{"compound": "Ba2Mn2AlIn5 intermetallic", "space_group": "I4/mmm, tetragonal", "method": "DFT-PBEsol", "remark": "not the ground state", "mixing enthalpy with respect to Pm-3m BaMnAl3 and Pm-3m BaMnIn3 [meV atom⁻¹]": 21.32, "Poisson's ratio (Voigt–Reuss–Hill average)": 0.240, "isotropic aggregate VP [km/s]": 3.971, "polycrystalline transverse sound velocity [km/s]": 2.323, "Debye temperature from elastic constants [K]": 261.2}